Computed values

According to r²SCAN, an O atom (bonded to 3 In and 1 Ga; 2.78 Å from the defect) at an O vacancy (charge 0; the missing O was bonded to 2 In, 1 Ga and 1 Zn; nearest metals In at 2.3 Å, In at 2.4 Å, Zn at 2.5 Å, Ga at 3.0 Å and Zn at 3.2 Å) in amorphous 2:1:3 indium-gallium-zinc oxide (remark: not checked against measurements; a learned potential made the glass; with the core hole its sign may differ) has an initial-state contribution to the O 1s binding energy shift from the average over O atoms in the defect-free film of 0.01 eV and a change in the atom's initial-state O 1s binding energy on introducing the defect of 0.07 eV.